{"compound": "cubic Ni (nickel)", "space_group": "Fm-3m", "system": "kink in a densely packed, square-faceted step of type A on the (111) facet, derived from the unreconstructed high-index (659) face with one kink every 8.6 Å and 8.1 Å wide terraces", "method": "PBEsol", "remark": "the same calculation in r2SCAN+rVV10 missed its lab check", "energy cost of forming a single kink [meV]": 188, "estimated mean separation of thermally excited kinks (25 °C, independent-kink approximation) [nm]": 180, "estimated mean separation of thermally excited kinks (200 °C, independent-kink approximation) [nm]": 12, "estimated mean separation of thermally excited kinks (400 °C, independent-kink approximation) [nm]": 3.3}